DFT results

compound & symmetry & case & functional & remark & result \\
\hline
SnCdAg₂S₄ & Pm & p-type conduction & HSE06 + SOC & - & Seebeck coefficient at 300 K (doping 1e+18 per cm³) 495 μV/K; Seebeck coefficient at 300 K (doping 1e+19 per cm³) 300 μV/K; Seebeck coefficient at 300 K (doping 1e+20 per cm³) 130 μV/K; Seebeck coefficient at 300 K (doping 1e+21 per cm³) 46 μV/K \\
cubic Laves phase Pt₂Pr & - & p-type conduction & HSE & - & Seebeck coefficient at 300 K (doping 1e+18 per cm³) 6 μV/K; Seebeck coefficient at 300 K (doping 1e+19 per cm³) 6 μV/K; Seebeck coefficient at 300 K (doping 1e+20 per cm³) 7 μV/K; Seebeck coefficient at 300 K (doping 1e+21 per cm³) 13 μV/K \\
Cd₂HgO₃ & Imm2 & CB electrons & HSE06 + SOC & - & Seebeck coefficient at 300 K (doping 1e+18 per cm³) -178 μV/K; Seebeck coefficient at 300 K (doping 1e+19 per cm³) -63 μV/K \\
epsilon-Bi2O3 & Pccn & electrons & r2SCAN + SOC & - & Seebeck coefficient at 300 K (doping 1e+21 per cm³) -39 μV/K \\
YSe₂ & P2₁/c & CB electrons & r2SCAN + SOC & The undoped crystal's own electrons and holes change the coefficient by 10 μV/K or more up to 10¹⁸ per cm³ at 300 K, up to 10¹⁹ at 600 K and up to 10²⁰ at 900 K, and the second set's often at heavier doping and lower temperature too. Those values, of which some even have their sign reversed, hang on the gap, and on giving electrons and holes the same relaxation time. r2SCAN usually makes a gap too narrow. HSE06 gives these bands a gap of 0.54 eV & Seebeck coefficient at 300 K (doping 1e+20 per cm³) -57 μV/K \\
PdPbF₄ & I4/mcm & p-type conduction & HSE06 + SOC & - & Seebeck coefficient at 300 K (doping 1e+21 per cm³) 27 μV/K \\
Ta₃LiO₈ & P2₁/c & p-type conduction & HSE06 + SOC & - & Seebeck coefficient at 300 K (doping 1e+21 per cm³) 97 μV/K \\
C4H10CaN2O10 & C2/c & electrons & HSE06 + SOC & The electrons are so heavy that they may hop rather than move in bands, which the calculation assumes & Seebeck coefficient at 300 K (doping 1e+21 per cm³) -111 μV/K \\
Sn₂Mg₂Ba & P4/nmm & CB electrons & HSE06 + SOC & - & Seebeck coefficient at 300 K (doping 1e+18 per cm³) 3 μV/K; Seebeck coefficient at 300 K (doping 1e+19 per cm³) 3 μV/K; Seebeck coefficient at 300 K (doping 1e+21 per cm³) -2 μV/K \\
In2Te5(I) & Cc & electrons & r2SCAN + SOC & The undoped crystal's own electrons and holes change the coefficient by 10 μV/K or more up to 10¹⁸ per cm³ at 900 K, and the second set's often at heavier doping and lower temperature too. Those values hang on the gap, and on giving electrons and holes the same relaxation time. r2SCAN usually makes a gap too narrow. HSE06 gives these bands a gap of 1.22 eV & Seebeck coefficient at 300 K (doping 1e+21 per cm³) -19 μV/K \\
ZrCoCuS₄ & Imma & CB electrons & HSE06 + SOC & - & Seebeck coefficient at 300 K (doping 1e+18 per cm³) -382 μV/K; Seebeck coefficient at 300 K (doping 1e+19 per cm³) -203 μV/K; Seebeck coefficient at 300 K (doping 1e+20 per cm³) -111 μV/K; Seebeck coefficient at 300 K (doping 1e+21 per cm³) -55 μV/K \\
Ti₂PbO₆ & C2/m & p-type conduction & HSE06 + SOC & - & Seebeck coefficient at 300 K (doping 1e+18 per cm³) 681 μV/K; Seebeck coefficient at 300 K (doping 1e+19 per cm³) 482 μV/K; Seebeck coefficient at 300 K (doping 1e+20 per cm³) 285 μV/K; Seebeck coefficient at 300 K (doping 1e+21 per cm³) 102 μV/K \\
Bi3AsTe6 & R3m & holes & HSE06 + SOC & - & Seebeck coefficient at 300 K (doping 1e+21 per cm³) 25 μV/K \\
BaSn2S3 & P21/m & electrons & r2SCAN + SOC & - & Seebeck coefficient at 300 K (doping 1e+21 per cm³) -14 μV/K \\
γ-In₂Se₃ & - & CB electrons & HSE06 + SOC & - & Seebeck coefficient at 300 K (doping 1e+18 per cm³) -256 μV/K; Seebeck coefficient at 300 K (doping 1e+19 per cm³) -94 μV/K; Seebeck coefficient at 300 K (doping 1e+20 per cm³) -26 μV/K \\
MgP₂ & Cmce & p-type conduction & r2SCAN + SOC & The undoped crystal's own electrons and holes change the coefficient by 10 μV/K or more up to 10¹⁸ per cm³ at 900 K, and the second set's often at heavier doping and lower temperature too. Those values hang on the gap, and on giving electrons and holes the same relaxation time. r2SCAN usually makes a gap too narrow. HSE06 gives these bands a gap of 1.30 eV & Seebeck coefficient at 300 K (doping 1e+21 per cm³) 38 μV/K \\
LiH₃As₂O₇ & C2/m & p-type conduction & HSE06 + SOC & The holes are so heavy that they may hop rather than move in bands, which the calculation assumes & Seebeck coefficient at 300 K (doping 1e+18 per cm³) 728 μV/K; Seebeck coefficient at 300 K (doping 1e+19 per cm³) 530 μV/K; Seebeck coefficient at 300 K (doping 1e+20 per cm³) 333 μV/K; Seebeck coefficient at 300 K (doping 1e+21 per cm³) 151 μV/K \\
Ag₃AsSe₄ & I4̄2m & p-type conduction & HSE06 + SOC & - & Seebeck coefficient at 300 K (doping 1e+18 per cm³) 524 μV/K; Seebeck coefficient at 300 K (doping 1e+19 per cm³) 329 μV/K; Seebeck coefficient at 300 K (doping 1e+20 per cm³) 158 μV/K; Seebeck coefficient at 300 K (doping 1e+21 per cm³) 70 μV/K \\
Zr₂LaF₁₁ & Ibam & CB electrons & HSE06 + SOC & - & Seebeck coefficient at 300 K (doping 1e+18 per cm³) -686 μV/K; Seebeck coefficient at 300 K (doping 1e+19 per cm³) -487 μV/K; Seebeck coefficient at 300 K (doping 1e+20 per cm³) -290 μV/K; Seebeck coefficient at 300 K (doping 1e+21 per cm³) -104 μV/K \\
Al₄ZnO₇ & C2/c & p-type conduction & HSE06 + SOC & The holes are so heavy that they may hop rather than move in bands, which the calculation assumes & Seebeck coefficient at 300 K (doping 1e+19 per cm³) 524 μV/K; Seebeck coefficient at 300 K (doping 1e+20 per cm³) 330 μV/K; Seebeck coefficient at 300 K (doping 1e+21 per cm³) 159 μV/K \\
α-Al₂BaGe₂ & - & p-type conduction & r2SCAN + SOC & The undoped crystal's own electrons and holes change the coefficient by 10 μV/K or more up to 10²⁰ per cm³ at 300 K, up to 10²⁰ at 600 K and up to 10²⁰ at 900 K, and the second set's often at heavier doping and lower temperature too. Those values, of which some even have their sign reversed, hang on the overlap, and on giving electrons and holes the same relaxation time. r2SCAN can close a real gap. HSE06 gives these bands no gap & Seebeck coefficient at 300 K (doping 1e+18 per cm³) -6 μV/K; Seebeck coefficient at 300 K (doping 1e+19 per cm³) -3 μV/K; Seebeck coefficient at 300 K (doping 1e+20 per cm³) 14 μV/K \\
MgS & R3m & CB electrons & HSE06 + SOC & - & Seebeck coefficient at 300 K (doping 1e+18 per cm³) -325 μV/K; Seebeck coefficient at 300 K (doping 1e+19 per cm³) -144 μV/K \\
elpasolite Cs2NaLaCl6 & Fm-3m & electrons & r2SCAN + SOC & The electrons are so heavy that they may hop rather than move in bands, which the calculation assumes & Seebeck coefficient at 300 K (doping 1e+21 per cm³) -338 μV/K \\
Hg₂CuBSe₄ & I4̄ & p-type conduction & HSE06 + SOC & - & Seebeck coefficient at 300 K (doping 1e+18 per cm³) 469 μV/K; Seebeck coefficient at 300 K (doping 1e+19 per cm³) 284 μV/K; Seebeck coefficient at 300 K (doping 1e+20 per cm³) 134 μV/K; Seebeck coefficient at 300 K (doping 1e+21 per cm³) 59 μV/K \\
AgYBaTeSe₂ & Cmcm & p-type conduction & HSE06 + SOC & - & Seebeck coefficient at 300 K (doping 1e+21 per cm³) 27 μV/K \\
LaTe3 & Cmcm & holes & HSE06 + SOC & - & Seebeck coefficient at 300 K (doping 1e+18 per cm³) 0 μV/K; Seebeck coefficient at 300 K (doping 1e+19 per cm³) 0 μV/K; Seebeck coefficient at 300 K (doping 1e+20 per cm³) 0 μV/K; Seebeck coefficient at 300 K (doping 1e+21 per cm³) 0 μV/K \\
CuSrSbTe₃ & P2₁/m & CB electrons & HSE06 + SOC & - & Seebeck coefficient at 300 K (doping 1e+21 per cm³) -28 μV/K \\
Cu₂Sr₄O₇ & P2₁/c & p-type conduction & r2SCAN + SOC & The undoped crystal's own electrons and holes change the coefficient by 10 μV/K or more up to 10¹⁹ per cm³ at 900 K, and the second set's often at heavier doping and lower temperature too. Those values hang on the gap, and on giving electrons and holes the same relaxation time. r2SCAN usually makes a gap too narrow & Seebeck coefficient at 300 K (doping 1e+21 per cm³) 88 μV/K \\
AlPSe₄ & P4̄2c & p-type conduction & HSE06 + SOC & - & Seebeck coefficient at 300 K (doping 1e+18 per cm³) 480 μV/K; Seebeck coefficient at 300 K (doping 1e+19 per cm³) 285 μV/K; Seebeck coefficient at 300 K (doping 1e+20 per cm³) 120 μV/K; Seebeck coefficient at 300 K (doping 1e+21 per cm³) 63 μV/K \\
GaCaBaF₇ & P2/c & p-type conduction & HSE06 + SOC & The holes are so heavy that they may hop rather than move in bands, which the calculation assumes & Seebeck coefficient at 300 K (doping 1e+18 per cm³) 743 μV/K; Seebeck coefficient at 300 K (doping 1e+19 per cm³) 545 μV/K; Seebeck coefficient at 300 K (doping 1e+20 per cm³) 346 μV/K; Seebeck coefficient at 300 K (doping 1e+21 per cm³) 141 μV/K \\
Nb₇LaO₁₉ & P321 & p-type conduction & r2SCAN + SOC & - & Seebeck coefficient at 300 K (doping 1e+18 per cm³) 591 μV/K; Seebeck coefficient at 300 K (doping 1e+19 per cm³) 395 μV/K; Seebeck coefficient at 300 K (doping 1e+20 per cm³) 210 μV/K; Seebeck coefficient at 300 K (doping 1e+21 per cm³) 15 μV/K \\
Ge₃As₂Te₆ & R3̄m & CB electrons & r2SCAN + SOC & The undoped crystal's own electrons and holes change the coefficient by 10 μV/K or more up to 10¹⁸ per cm³ at 300 K, up to 10²⁰ at 600 K and up to 10²⁰ at 900 K, and the second set's often at heavier doping and lower temperature too. Those values, of which some even have their sign reversed, hang on the gap, and on giving electrons and holes the same relaxation time. r2SCAN usually makes a gap too narrow & Seebeck coefficient at 300 K (doping 1e+18 per cm³) -145 μV/K; Seebeck coefficient at 300 K (doping 1e+19 per cm³) -246 μV/K; Seebeck coefficient at 300 K (doping 1e+20 per cm³) -115 μV/K; Seebeck coefficient at 300 K (doping 1e+21 per cm³) -69 μV/K \\